DFT results

* β-Ga₂O₃(010), bare and reconstructed, recoil ejection of Ga from the surface, θ = 50° from the outward normal, φ random over open azimuths, Ga with 4 Ga-O surface bonds sitting 0.29 Å beneath the highest atom, ER = 20.55 eV, 1.37 nm² cell, T = 0 K, one trajectory: r²SCAN molecular dynamics atomic-sphere magnetic moment of the Ga at t = 11.1 fs 0.00 μB, atomic-sphere magnetic moment of the Ga at t = 23.45 fs 0.28 μB, atomic-sphere magnetic moment of the Ga at t = 35.25 fs 0.00 μB, atomic-sphere magnetic moment of the Ga at t = 49.18 fs 0.01 μB, atomic-sphere magnetic moment of the Ga at t = 65.44 fs 0.00 μB, atomic-sphere magnetic moment of the Ga at t = 80.62 fs 0.00 μB